{"compound": "Hg2ZnTeS2", "space_group": "Cm, no. 8", "system": "neutral point defect Te_Zn, 30 atoms/cell", "method": "PBE", "remark": "doubtful", "M_tot per cell [μ_B]": 0.249, "max. atomic spin moment m_s [μ_B]": 0.052}
{"compound": "In3GaAl4P6As2", "space_group": "Pm", "method": "PBEsol", "E_form [eV/atom]": -0.36}
{"compound": "In3AlGa2Se6", "system": "two-dimensional (2D) nanosheet", "method": "r2SCAN", "computed band gap [eV]": 1.93}
{"compound": "MoSi2-type Hf2Cu", "space_group": "I4/mmm, no. 139", "system": "neutral point defect O_i, 27 atoms/cell", "method": "r2SCAN", "N(E) within ~0.4 eV of E_F [states/eV per atom]": 0.542}